Calculated properties

optB88-vdW on rev-vdW-DF2 geometries run on pristine Cu(111), ordered monolayer of the sulfonic acid C10H5F17O3S (R-SO3H → RSO3* + ½ H2, R = 1H,1H,2H,2H-perfluorodecyl), 3.04 molecules per nm², 1 per cell (remark: this kind of calculation missed its lab check; such changes were mostly too negative; noisy by about 0.05 eV) finished: overlayer-induced change in work function ΔW = 0.01 eV